First-principles data

Formula	Symmetry	System	Theory	Result
c-BN	-	Mn_{B}, charge +1, spin 1/2, about D2d symmetry, nucleus: B with 4 N at 1.55 to 1.57 Å, 4.44 Å from the atom with the most spin, mean of 4 alike	HSE	nuclear quadrupole coupling constant of ¹¹B -0.16 MHz; spin-up minus spin-down electron count in the atom's Voronoi cell 0.000 electrons
diamond (C)	-	Mg_{C}–B_{C} pair, charge 0, spin 1/2, about Cs symmetry, nucleus: B with 3 C at 1.52 Å and 1 Mg at 1.88 Å, part of the defect, 3.24 Å from the atom with the most spin	r2SCAN on HSE06 geometries	nuclear quadrupole coupling constant of ¹¹B 4.90 MHz; spin-up minus spin-down electron count in the atom's Voronoi cell -0.002 electrons
sinoite (Si2N2O)	-	N_{O}–B_{Si} pair, charge +1, spin 1/2, about C1 symmetry, nucleus: B with 3 N at 1.47 to 1.48 Å, part of the defect, 3.42 Å from the atom with the most spin	r2SCAN on HSE06 geometries	nuclear quadrupole coupling constant of ¹¹B 3.31 MHz; spin-up minus spin-down electron count in the atom's Voronoi cell 0.000 electrons
4H-SiC	P63mc	B on Si's site next to Sc on Si's site, 4H polytype, charge -1, spin 1/2, on the hexagonal site of Si and the quasi-cubic site of Si, about Cs symmetry, nucleus: B with 4 C at 1.69 to 1.82 Å, part of the defect, 1.69 Å from the atom with the most spin	HSE	nuclear quadrupole coupling constant of ¹¹B -0.45 MHz; asymmetry of the EFG tensor 0.84; spin-up minus spin-down electron count in the atom's Voronoi cell -0.007 electrons; s contribution to the site's PAW-sphere spin magnetisation -0.005 electrons; local p-channel spin population (PAW-sphere projection) -0.011 electrons
wurtzite AlN	P6_3mc, No. 186	Sc_{Al}–B_{Al} pair, charge +1, spin 1/2, about Cs symmetry, nucleus: B with 3 N at 1.48 to 1.53 Å, part of the defect, 2.77 Å from the atom with the most spin	r2SCAN on HSE06 geometries	nuclear quadrupole coupling constant of ¹¹B 3.61 MHz; spin-up minus spin-down electron count in the atom's Voronoi cell -0.002 electrons
diamond-cubic Ge	Fd-3m	B on Ge's site next to S on Ge's site, at the measured lattice, charge 0, spin 1/2, about Cs symmetry, nucleus: B with 1 S at 2.01 Å and 3 Ge at 2.13 to 2.18 Å, part of the defect, 4.16 Å from the atom with the most spin	r2SCAN on HSE06 geometries	nuclear quadrupole coupling constant of ¹¹B 1.11 MHz; spin-up minus spin-down electron count in the atom's Voronoi cell 0.013 electrons